DFT results

- TaRh2B4 in Immm: SOGGA11 volume 10 Å³ per atom
- Si2CGe in Pmm2, #25, -0.75% uniaxial strain parallel to [010]: PET-MAD-S 1.6 (machine-learned potential) energy relative to the unstrained cell 0.455 meV/atom, uniaxial stress, positive in tension -1.256 GPa
- spinel CdAl2O4 in Fd-3m, +4.5% shear strain between [110] and [001]: DFT-LDA mean electronic relative permittivity 3.731, long-wavelength refractive index (mean over directions) 1.932
- Cd4ZnSTe4 in R3m: PET-OMAD-S (machine-learned potential) volume 31 Å³ per atom